Computed values

- Si(110), with one H on each top Si atom, after adsorbing 4.8 H per nm², 1.25 nm² cell: r²SCAN+rVV10 (remark: a rebuilt layer, which a real surface needn't reach; from a provisional projection) mean H-Si ICOHP (added H bonded to 1 Si) -6.08 eV, mean H-Si bond order ICOBI (added H bonded to 1 Si) 0.95
- P segregant at the O-terminated Rh(111)/SiO2(0001) coincidence interface (SiO2 as α-quartz), 1 solute per 0.81 nm², 13:4 surface unit cell match, twist angle 13.9°, SiO2 strain -1.5% and -1.5%: PBEsol (remark: not checked against measurements; an idealized interface, with no sites tried inside the SiO2; a lower, rearranged form isn't counted) segregation energy from a substitutional site in bulk Rh (negative if bound) (most stable site) -1.10 eV
- amorphous InGaZnO4, Zn atom (neighbours O at 1.91, 1.97, 2.04 and 2.12 Å; nearest metal Ga at 3.00 Å; 7.98 Å from the defect) at an O vacancy holding one H (charge 0; as H on metal; the missing O was bonded to 3 In and 1 Zn; nearest metals In at 2.1 Å, Zn at 2.3 Å, In at 2.5 Å, In at 2.8 Å and Ga at 3.0 Å): r²SCAN (remark: a learned potential made the glass; this form is never the stable one in HSE06) net s spin on the atom (in its PAW sphere) 0.005 electrons, net p spin on the atom (in its PAW sphere) 0.005 electrons, net d spin on the atom (in its PAW sphere) 0.002 electrons
- amorphous phase of In-Ga-Zn-O with 1:4:1 cation stoichiometry, O atom (bonded to 2 Ga and 1 Zn; 3.86 Å from the defect) at interstitial H (charge +1; as a hydroxyl; nearest metals In at 2.5 Å, In at 2.7 Å, Ga at 3.0 Å, In at 3.2 Å and In at 3.3 Å): r²SCAN (remark: not checked against measurements; a learned potential made the glass; without the cell's charged background, about 0.2 eV higher per unit of positive charge; with the core hole its sign may differ) initial-state O 1s binding-energy shift (relative to its element's mean in the defect-free film) 0.14 eV, initial-state O 1s binding-energy shift (relative to the same atom without the defect) 0.17 eV